Simulation summary

ZrMoN2 (space group R-3m) / r2SCAN / N(E) within ~0.2 eV of EF 0.516 states/eV per atom / Fermi velocity averaged over the Fermi surface 4.820 10⁵ m/s
AlGaPSb (space group R3m) / PBE / N(E) within ~0.2 eV of EF 0.030 states/eV per atom
SnP3 (space group R-3m) / PBE / N(E) within ~0.2 eV of EF 0.235 states/eV per atom
Nb₃TaAs₂P₂ (space group Cm), +2% biaxial (001) strain at constant perpendicular cell length / r2SCAN (remark: doubtful) / N(E) within ~0.2 eV of EF 0.156 states/eV per atom
ordered Hf₀.₅Ti₀.₅C (space group P4/mmm) / revTPSS / N(E) within ~0.2 eV of EF 0.146 states/eV per atom
hexagonal close-packed elemental ruthenium, (0001) in-plane biaxial strain of +2% / LDA / N(E) within ~0.2 eV of EF 0.817 states/eV per atom / Fermi velocity averaged over the Fermi surface 6.374 10⁵ m/s / strain energy 23.15 meV per atom / mean biaxial stress (tension positive) 13.43 GPa
VSnS₄ (vanadium tin sulfide) (space group P2/m) / rVV10 / N(E) within ~0.2 eV of EF 0.458 states/eV per atom / spin polarisation of the electronic states near the Fermi level 59.07 % / maximum local spin moment 0.790 Bohr magnetons
Ni-Ag-In compound NiAg₂In (space group P3m1), under an applied pressure of 8 GPa / PBE / N(E) within ~0.2 eV of EF 0.504 states/eV per atom / Fermi velocity averaged over the Fermi surface 5.665 10⁵ m/s
Nb-Ni compound NbNi₃ (space group Pm3̄m), under an applied pressure of 7.5 GPa / PBEsol / N(E) within ~0.2 eV of EF 1.629 states/eV per atom / Fermi velocity averaged over the Fermi surface 1.664 10⁵ m/s / spin polarisation of the electronic states near the Fermi level 15.03 % / G_VRH 34.48 GPa / modulus of elasticity (Hill average) 99.08 GPa / second-order elastic constant C11 332.6 GPa
Li₂NbOsO₆ (lithium niobium osmium oxide) (space group R3), (0001) in-plane biaxial strain of -1.2% / LDA / N(E) within ~0.2 eV of EF 0.595 states/eV per atom / strain energy 2.285 meV per atom / mean biaxial stress (tension positive) -2.699 GPa
Gd-Pd compound GdPd₃ (space group Pm3̄m), (110) in-plane biaxial strain of -0.8% / r2SCAN (remark: doubtful) / N(E) within ~0.2 eV of EF 0.337 states/eV per atom / spin polarisation of the electronic states near the Fermi level -1.35 %
Hf₂CrN₃ (hafnium chromium nitride) (space group P6̄m2), under an applied pressure of 4 GPa / LAK / N(E) within ~0.2 eV of EF 0.412 states/eV per atom
Ca2MnCoO6 (space group P4/mmm) / PBE / N(E) within ~0.2 eV of EF 0.569 states/eV per atom / spin polarisation of the electronic states near the Fermi level 0.35 % / maximum local spin moment 2.382 Bohr magnetons
rock-salt LaSe (space group Fm-3m) / r2SCAN / N(E) within ~0.2 eV of EF 0.591 states/eV per atom / Fermi velocity averaged over the Fermi surface 7.043 10⁵ m/s
ZrMoCN (space group P-3m1), +3% biaxial strain in the (0001) plane, other dimensions held / PBEsol / N(E) within ~0.2 eV of EF 0.627 states/eV per atom / strain energy 32.92 meV per atom / mean biaxial stress (tension positive) 14.65 GPa
fluorite-type germanium(IV) oxide / PBE (remark: doubtful) / N(E) within ~0.2 eV of EF 0.038 states/eV per atom